Calculated properties

(211)-oriented PbLa$_3$I$_3$ surface (#214), top layer I (out of PbLa$_3$I$_3$), then a half-occupied layer of La$_4$I$_4$, PbLa$_3$I$_2$ (out of PbLa$_3$I$_3$) and Pb$_2$La$_2$I$_2$ by r2SCAN+rVV10 -> surface energy γ 0.6 J/m2